Crystal	System	Method	Remark	Result
gas-phase dissociative ionization e⁻ + SnHEt → SnH + C2H5⁺ + 2 e⁻	-	ωB97M-V//ωB97X-D3(BJ)	not checked against measurements	thermodynamic threshold energy at 0 K 10.09 eV
the first intermediate in the aqueous cleavage of the Si-O bond of Si(OH)3-OSi(OSiH3)3 (a cluster model of SiO2) by HF	3 further explicit waters, etchant at 1 mol/L, associative path; at this point: adduct	B3LYP-D4/C-PCM	-	Si–O(leaving group) distance 1.660 Å; new-bond length d(Si–F) 1.720 Å; angle θ between the newly formed bond and the bond to the leaving group (LG) 92 degrees
sodium–cobalt neutral-atom pair in isolation	lowest state identified, spin-unrestricted SCF	scalar-relativistic r2SCAN	-	⟨S²⟩ value at R = 1 Å 0.00; ⟨S²⟩ value at R = 1.1 Å 0.00; ⟨S²⟩ value at R = 1.2 Å 0.00; ⟨S²⟩ value at R = 1.3 Å 2.03; ⟨S²⟩ value at R = 1.4 Å 2.04; ⟨S²⟩ value at R = 1.5 Å 2.05
CH$_3$CCH* → CH$_2$CCH* + H* on Mo(321)	-	r2SCAN+rVV10//rev-vdW-DF2	not checked against measurements	Δ$_r$E for separately adsorbed species -0.25 eV
amorphous InGaZnO$_4$ generated with a cooling rate of 3 K/ps	O atom (bonded to 1 In, 1 Ga and 2 Zn at 1.84 to 2.36 Å), undefected host, quenched structure no. 4	r2SCAN with semicore states	such values missed their lab check; a learned potential made the glass	C_Q(¹⁷O) -3.89 MHz
short-circuited W(110)/Pca2_1-Hf$_{0.5}$Zr$_{0.5}$O$_2$(001)/W(110) heterostructure	8 cation planes thick, ordered alloy, bcc W strained to fit the film, abrupt single-domain model, polarization counted from cubic fluorite, with 1/2 O added for each outermost cation at its top interface, polarized away from the top interface, planes counted from the interface that the polarization points away from	r2SCAN+rVV10	not checked against measurements	layer-projected DOS at the Fermi energy, cation layer 7 0.0079 per eV per cation; layer-projected DOS at the Fermi energy, cation layer 8 0.21 per eV per cation
free-standing (111) slab of monoclinic (P21/c) Hf$_{0.5}$Zr$_{0.5}$O$_2$ with 8 cation layers	alternating Hf and Zr planes, 4 O per surface per 49 Å² cell replaced by 2 F each	one-shot HSE06 on r2SCAN+rVV10 orbitals and geometries	not checked against measurements	E$_{surf}$ (mean of both faces, relative to the crystal and free HF and H2O at 0 K) -0.73 J/m²; E$_{rel}$ w.r.t. bulk monoclinic P21/c, HF(g) and H$_2$O(g) at 0 K -140.0 meV per cation; reaction energy relative to the bare film per O replaced by 2 F, consuming HF and releasing H$_2$O (negative if favorable) -1.549 eV; ionization potential change ΔI compared with the bare slab (bulk valence band top to vacuum level, both faces averaged) 2.56 eV
silanol-terminated alpha-quartz SiO$_2$ (0001) surface (9.7 geminal OH/nm²) after a HF uptake of 0.7 molecules/nm²	reaction HF(g) → HF(surface, split or whole), surface unit cell of 1.44 nm²	rev-vdW-DF2//r2SCAN+rVV10	not checked against measurements	mean ΔE$_{rxn}$ from zero up to this coverage -0.63 eV
dissociative attachment (e + Ir(NO) → NO⁻ + Ir, gas phase)	-	B2GP-PLYP-D3(BJ)//ωB97X-D3(BJ)	not checked against measurements; includes a large, rough spin-orbit shift	thermodynamic threshold energy at 0 K 3.34 eV
gaseous GeBr3I⁻	doublet, anion of: tribromoiodogermane	ωB97X-D3(BJ)	-	maximum Hirshfeld spin population on a single Br atom 0.21; Hirshfeld ρ$_s$(I) 0.35
bare W(110) slab	(cyclopentadienyl)tris(dimethylamido)hafnium adsorbed on a full inhibitor layer of trimethoxy(propyl)silane (bound by Si(nPr)(OMe)3 → SiC5H13O2* + CH2O* + ½ H2; 2.0 per nm²), 1.48 nm² surface unit cell	transition-state theory on rev-vdW-DF2//r2SCAN+rVV10	not checked against measurements; with estimated vibrations	Arrhenius E$_a$ for molecular desorption at 250 °C 0.70 eV; common logarithm of k$_{des}$ in s⁻¹ for the molecularly adsorbed species leaving intact at 150 °C 10.7; common logarithm of k$_{des}$ in s⁻¹ for the molecularly adsorbed species leaving intact at 250 °C 12.3
gas-phase reaction Y(iPr)3 → YH(iPr)2 + propene	-	ωB97M(2)//PBE0-D3(BJ)	not checked against measurements	reaction enthalpy at 298 K 96.8 kJ mol⁻¹
(CH$_3$)$_3$CNH$_2$ on acac-precovered Ru(0001) (2.5 acac/nm²)	1.59 nm² cell, acac: acetylacetonate	optB88-vdW//rev-vdW-DF2	the same calculation in rev-vdW-DF2 missed its lab check on clean surfaces	adsorbate binding energy (negative = attractive) -1.03 eV
bare Rh(111)	C atom (in C8H10O2Ru; bonded to O and Ru, and to Rh of the surface; one of 2 alike) of the adsorbed product of the step Ru(dmbd)(CO)3 → Ru(dmbd)(CO)2* + CO* (dmbd = 2,3-dimethylbutadiene), coverage 1.01 per nm²	RPBE ΔSCF on r2SCAN+rVV10 geometries	not checked against measurements; the product may have lower forms	shift in carbon 1s binding energy, after adding the work function of the surface without adsorbates, from that of carbon bonded to oxygen and ruthenium in Ru(dmbd)(CO)$_3$ vapor -2.28 eV
orthorhombic perovskite SrNbO$_3$	DFT-r2SCAN optimised structure, a$_0$ < c$_0$ < b$_0$	PBEsol + Boltzmann transport with a constant relaxation time	the same calculation in r2SCAN missed its lab check on Hall coefficients for a constant mean free path	295 K ordinary Hall coeff. (low field, B along a, − for electrons, + for holes) -3.02 ×10⁻¹⁰ m³/C; ordinary R$_H$ at 295 K (H ∥ b, low-field limit, negative if electron-like) -2.92 ×10⁻¹⁰ m³/C; 295 K low-field ordinary Hall coefficient (B along c, electrons negative, holes positive) -2.98 ×10⁻¹⁰ m³/C; 295 K ordinary Hall coeff. (low field, avg. over directions, − for electrons, + for holes) -2.97 ×10⁻¹⁰ m³/C
gaseous BF(NH2)	name: amidofluoroboron	ωB97M-V//ωB97X-D3(BJ)	-	energy of the optimised cation relative to the vertically ionised molecule -1.62 eV; anion energy change on optimisation from the neutral molecule's geometry -0.23 eV
3C-SiC	N–vacancy complex (NC–VC), 3C polytype, charge 0, spin 1/2, about Cs symmetry, nucleus: Si with 4 C at 1.88 to 1.89 Å, 3.06 Å from the atom with the most spin, mean of 2 alike	DD-PBE0 on HSE06 geometries	-	N↑ − N↓ in the atom's Voronoi cell 0.014 electrons
amorphous In-Zn-O with In:Zn = 1:2	Zn atom (bonded to 5 O; to 4 O without the defect; 3.31 Å from the defect) at an O vacancy (charge +2; the missing O was bonded to 1 In and 3 Zn; nearest metals Zn at 2.0 Å, Zn at 2.2 Å, In at 2.4 Å, Zn at 2.7 Å and Zn at 3.3 Å)	r²SCAN	such values missed their lab check; a learned potential made the glass; includes a lasting rearrangement of the glass	⁶⁷Zn quadrupole coupling constant (C_Q) 19.9 MHz; EFG tensor asymmetry 0.61
fluorinated beta-Ga$_2$O$_3$(010), 11.6 F/nm²	reaction Ga(NMe2)2* + F* → Ga vacancy + GaF(NMe2)2(g) at a top Ga atom (originally bonded to 3 F and 2 O), surface unit cell of 1.37 nm²	ωB97M-V//r2SCAN+rVV10	not checked against measurements; a state may be metastable; the surface is metastable, as it has a lower form	desorption energy of the volatile etch product 5.75 eV
rutile TiO$_2$	Ti-site Fe (FeTi), charge +1, spin 3/2, about C2v symmetry, nucleus: O with 2 Ti at 1.91 Å and 1 Fe at 2.04 Å, 2.04 Å from the atom with the most spin	r2SCAN on HSE06 geometries	this charge is never the stable one; the ground state is unsure	nuclear quadrupole coupling constant of ¹⁷O -4.00 MHz; N↑ − N↓ in the atom's Voronoi cell -0.011 electrons
one H2O molecule on free-standing graphene with a six-atom hole (one ring) whose 6 rim atoms are replaced by N	dissociated and chemisorbed	HSE06-D3(BJ) on r2SCAN+rVV10 geometries	one such state, which may not be the lowest; the spin state depends on the k-mesh	M$_{tot}$ (spin) 2 Bohr magnetons
SiMe3Cl adsorbed on bare Ge(100), with buckled dimers (p(2×2))	intact molecule, surface coverage 0.78 nm^-2	r2SCAN+rVV10	-	shortest Cl-Ge bond length between adsorbate and surface 2.71 Å; largest change in silicon-chlorine bond length on adsorption 0.050 Å
the hcp Ru(0001) / 7.3 O atoms per nm² / CsCl-type NiAl(110) junction	listed from the bottom up, matched at 13:7 surface cells, strained by up to 1.1%, close-packed rows parallel	LAK + Landauer transport	the same calculation in r2SCAN missed its lab check on sharp joins of pure metals; an idealized interface; a lower structure may exist	resistance–area product (RA) 1.89 fΩ m²; mean reflection coefficient for electrons arriving from the bottom Ru layer 78.0 %; mean R for electrons entering the interface from the upper NiAl 63.4 %; Landauer conductance divided by cross-sectional area 0.3740 ×10¹⁵ S/m²
a Si dangling bond (backed by three Si) near the interface of Al2O3 on Si(001)	0.9 Å into the Si from interface 1, the upper (001) face of Si against Al2O3, total charge 0, reaction: Si-H + H2O → Si-OH + H2	HSE06 + transition-state theory with a kT/h prefactor	one path at one site in one model; a route with other bond changes is lower; an end point may not be fully relaxed; more than one step, with one saddle converged; not checked against measurements	base-10 logarithm of the zero-point-corrected forward rate in s⁻¹ at 125 °C 7.0; base-10 logarithm of the zero-point-corrected forward rate in s⁻¹ at 400 °C 9.6